Computed values

| Compound | Space group | System | Method | Remark | Result |
|---|---|---|---|---|---|
| Ga$_4$InPAs$_4$ | R3m, No. 160 | (0001) in-plane biaxial strain of -0.75% | HSE06 | - | calculated minimum direct band gap 0.937 eV; E$_{strain}$ 1.340 meV per atom; ⟨σ$_∥$⟩ (tension positive) -1.236 GPa |
| ordered PtSe$_{1.2}$Te$_{0.8}$ | P3m1, No. 156 | ε = +2.25% along [11$\bar{2}$0], all other strain components zero | r2SCAN+SOC | - | average DOS within approximately ±0.4 eV of the Fermi level 0.322 states/eV per atom |
| Hf$_2$LiN$_3$ | P$\bar{3}$m1, No. 164 | - | PET-OMat-S (machine-learned potential) | - | lowest optical phonon frequency at Γ (imaginary shown as negative) 67.50 cm-1; average κ$_L$ at 300 K 11.79 W/m·K; phonon thermal conductivity perpendicular to the c-axis at 300 K 15.05 W/m·K; κ$_L$,c(300 K) 5.288 W/m·K; lattice thermal conductivity (κ$_{xx}$ + κ$_{yy}$ + κ$_{zz}$)/3 at 300 K with one isotope per element 11.87 W/m·K |
| NaGeP | P3m1 | - | MS2 | - | directionally averaged hole effective mass (harmonic mean) 0.521 m0 |
| Ru$_2$MoNb$_3$ | P4/mmm, No. 123 | - | SCAN | doubtful | average DOS within approximately ±0.2 eV of the Fermi level 0.728 states/eV per atom |
| MoTi$_5$Si$_2$ | P$\bar{4}$m2, No. 115 | - | PET-MAD-S 1.6 (machine-learned potential) | - | bulk modulus 138 GPa |
| SnGeSi3 | R3m | - | r2SCAN | - | volume 23.4 Å³ per atom |
| LiCd2AlO4 | I-42m | on the lattice of LiZn2AlO4 | DD-r2SCANH | - | calculated VBM–CBM gap 4.28 eV |
| Nb5Al3 | Cmmm | - | PBEsol | - | elastic Debye temperature θ$_D$ 405.8 K |
| Cd$_3$BeS$_2$Te$_2$ | Fmm2, No. 42 | - | r2SCAN | - | lowest optical phonon frequency at Γ (imaginary shown as negative) 46.78 cm-1 |
| PtLaSbO$_6$ | P312, No. 149 | - | r2SCAN+D3(BJ)-ATM | doubtful | directionally averaged hole effective mass (harmonic mean) 2.207 m0 |
| SnPdAg$_2$ | P4/mmm, No. 123 | - | PBEsol+DMFT | - | maximum long-time d-shell magnetic moment in the paramagnetic phase 0.017 Bohr magnetons; largest instantaneous d-shell magnetic moment 0.634 Bohr magnetons; QP mass enhancement 1.007 |